Calculated properties

crystal; case; theory; remark; ΔE_ads before reaction (negative if bound) [eV]; reaction energy at the most stable site found, from separated reactants to separated products [eV]
β-Si3N4(0001) surface with 6.0 NH2/nm² and 6.0 NH/nm²; "reaction N-SiCl3* + N2H4 → N-SiCl2(NHNH2)* + HCl (co-reactant's ligand exchange; following N-H* + SiCl4 → N-SiCl3* + HCl; the grafted Si is bonded to one NH of the surface), 1.50 nm² cell"; ωB97M-V//r2SCAN+rVV10; not checked against measurements; -0.60; 0.11